First-principles data

Crystal & Space group & Case & Method & Surface energy [J/m²] \\
\hline
monoclinic thallium vanadium chloride (TlVCl6) & C2/c & (11-1) surface plane & r²SCAN+rVV10 & 0.18 \\